Computed values

## ScTi$_2$W (Fm$\bar{3}$m)
r2SCAN results
volume: 17.8 Å3/atom

## Na$_3$CuTe$_2$ (Pnma)
perturbation theory (r2SCAN) results
ε$_∞$ used in AMSET: 5.6

## Ruddlesden-Popper Ba2ZrO4 (I4/mmm), temperature: 300
HSE06 results
c-axis κ$_l$ at T = 300 K obtained by solving the BTE at the HSE06 level: 2.62 W/m-K

## B20 CoSi
first-order quasi-harmonic phonons in HSE06 (with r2SCAN's k-mesh correction) results
HSE06 equilibrium volume at 300 K with phonon contributions: 10.48 Å3/atom
degree of cancellation of the positive part of the thermal expansion by negative-γ phonon modes at 300 K with the HSE06 hybrid functional: 0.00 %

## SrPbTi$_2$O$_6$ (Amm2)
r2SCAN results
bulk modulus B$_0$: 105 GPa

## Sc3MgIr2 (P-3m1)
r2SCAN results
bulk modulus B$_0$: 126 GPa

## MgFe2 (Fd-3m)
r2SCAN results
net magnetization: 1.67 μ_B/atom

## γ-MgH$_2$
the Bethe-Salpeter equation (on r2SCAN's bands, from G0W0's gap) results
calculated lowest dipole-allowed excitonic transition energy (using the G_0W_0 gap): 6.16 eV

## Pd$_2$Se$_3$(0 0 1) surface (Pmmn)
r2SCAN results
E$_{surf}$: 0.04 J m⁻²

## ScHf$_6$N(1 1 $\bar{2}$) surface (C2/c)
r2SCAN results
E$_{surf}$: 2.12 J m⁻²

## InRhO$_3$ perovskite
DD-r2SCANH with spin-orbit coupling results
E$_g$^dir − E$_g$ (DD-r2SCANH): 0.00 eV

## PbZrO$_4$ (P2/c)
r2SCAN+rVV10 results
ΔE$_f$: -2.38 eV per atom

## Ag$_2$ZnSiTe$_4$ (I$\bar{4}$)
strained cells' levels (r2SCAN, without spin-orbit coupling) results
CBM deformation potential E$_{def}$: 5.6 eV

## AgCuHgSiS$_4$ (I$\bar{4}$)
r2SCAN results
volume: 20.7 Å3/atom

## Mg3ZnSe4 (P-43m)
HSE06 results
calculated smallest valence-to-conduction band separation at the same k-point: 3.20 eV

## Bi4Te2Se (R-3m)
Meep, on r2SCAN+D4 results
extinction ratio of the wire grid at 248 nm: 14.0 dB
transmittance of the wire-grid polariser at a wavelength of 248 nm: 44 %

## V$_2$P$_3$O$_{10}$ (P2$_1$/m)
r2SCANh results
largest atomic magnetic moment: 1.85 μB
saturation magnetisation μ_0M_s: 0.00 T
min(E$_{non}$-FM) − E$_{FM}$: -5 meV per magnetic atom

## InAsO$_3$ (R3m)
HSEsol results
calculated electronic band gap: 4.43 eV

## BaSc$_2$(SeO$_3$)$_4$ (P$\bar{1}$)
r2SCANh results
high-frequency dielectric constant ε$_∞$: 3.20
lowest zone-centre optical mode frequency: 34 cm^-1
highest Γ-point phonon frequency including LO–TO splitting: 906 cm^-1

## MgCd$_7$O$_8$ (P3m1), temperature: 300
Boltzmann equation in the hybrid HSE06 results
mean phonon thermal conductivity at 300 K from Boltzmann transport with the HSE06 hybrid functional: 10.13 W/m-K
lattice thermal conductivity along the least conductive direction at 300 K (BTE, HSE06): 9.34 W/m-K
HSE06 Boltzmann-transport lattice thermal conductivity anisotropy (highest/lowest direction) at 300 K: 1.25
average phonon linewidth as a percentage of frequency at 300 K from a BTE calculation at the HSE06 level: 1.26 %

## Zn$_3$In$_2$F$_8$ (R$\bar{3}$m)
r2SCAN results
ΔE$_f$: -2.32 eV per atom

## InSbO4 (P2/c)
r2SCAN results
rigidity modulus: 79 GPa
Young's modulus: 207 GPa

## Gd$_2$MoO$_6$ (I4$_1$/acd)
HSE06, on the structure from r2SCAN+U results
high-frequency dielectric constant ε$_∞$: 4.13

## Hg2TeS (R3m), (10-14) surface
r2SCAN+rVV10 results
E$_{surf}$: 0.20 J m⁻²

## Ag$_3$SnTe$_4$ (I$\bar{4}$2m)
r2SCAN+rVV10 results
volume: 32.1 Å3/atom

## AgCdInSe$_3$ (Cm)
r2SCAN+rVV10 results
increase in Raman shift of the highest-energy Raman-allowed mode under a linear compression of 1%: 8.83 cm^-1

## hexagonal WSi$_2$
PBEsol results
ΔE$_f$: -0.38 eV per atom
observed: WSi2 (MoSi2-type, C11b, I4/mmm): formation enthalpy -92 kJ/mol, or -0.318 eV/atom (298 K)

## SrZnOTe (P63mc)
r2SCAN results
Debye sound velocity: 2.52 km s⁻¹
maximum sound velocity over all directions: 4.40 km s⁻¹
min. single-crystal sound speed (all directions): 2.14 km s⁻¹
characteristic acoustic impedance of the polycrystalline material: 21.5 MRayl
Cahill minimum thermal conductivity κ$_{min}$ at 300 K: 0.56 W/m-K

## tetragonal Mo$_2$B
r2SCAN results
ρ: 9.24 g/cm3
ΔE vs. competing phases: 21 meV atom⁻¹
cohesive energy: 6.13 eV per atom
DOS(E$_F$): 0.66 per eV per atom
observed: density 9.1 g/cm³

## Zn$_4$TeSe$_2$S (I$\bar{4}$2m)
r2SCAN+rVV10 results
bulk modulus B$_0$: 66 GPa

## ScNiCu(1 1 2) surface (Pnma), non-spin-polarized
r2SCAN results
E$_{surf}$: 1.63 J m⁻²

## chalcopyrite ZnGeSb$_2$
r2SCAN+rVV10 results
volume: 28.1 Å3/atom